Computed values

crystal & symmetry & case & method & remark & result \\
\hline
Ta3NbCo8 & Imm2 & - & PBEsol & - & density of states within about 0.4 eV of the Fermi energy 1.435 states/eV per atom; electron spin polarization in an energy window around EF -2.05 %; largest atomic spin magnetic moment 0.115 Bohr magnetons; formation energy referenced to the P63/mmc phases of TaCo2 and NbCo2 -0.072 meV/atom \\
InGa4As2Sb3 & I-4m2 & Te substituting for Sb (next to 4 Ga), on 1 of 15 sublattice sites & PBEsol & doubtful & energy of substitution -0.18 eV \\